Simulation summary

r2SCAN meta-GGA run on O6SiSrTe (#149) (remark: signs depend on the cell's orientation) finished: electro-optic tensor element r22 = 1.38 pm/V, electro-optic tensor element r41 = 0.03 pm/V
r2SCAN and r2SCAN+rVV10 run on InSTeY (#160) (remark: signs depend on the cell's orientation) finished: electro-optic tensor element r22 = -6.26 pm/V, electro-optic tensor element r33 = 4.05 pm/V, electro-optic tensor element r13 = 0.43 pm/V, electro-optic tensor element r51 = -0.02 pm/V